First-principles data

At the DFT (r2SCAN) level, Nb3V8In (#156) shows a mean Bader atomic volume of niobium of 17.2 Å³, a mean Bader atomic volume of vanadium of 13.8 Å³ and a mean Bader atomic volume of indium of 20.5 Å³.
At the DFT (r2SCAN) level, CoPd3Zn4 (P4/mmm) shows a mean Bader atomic volume of cobalt of 12.8 Å³, a mean Bader atomic volume of palladium of 16.5 Å³ and a mean Bader atomic volume of zinc of 11.5 Å³.
At the DFT (r2SCAN) level, LaY6Ni3 (#36) shows a mean Bader atomic volume of lanthanum of 30.7 Å³, a mean Bader atomic volume of yttrium of 21.4 Å³ and a mean Bader atomic volume of nickel of 32.6 Å³.
At the DFT (r2SCAN) level, V3SiC (#63) shows a mean Bader atomic volume of vanadium of 9.8 Å³, a mean Bader atomic volume of silicon of 17.3 Å³ and a mean Bader atomic volume of carbon of 10.6 Å³.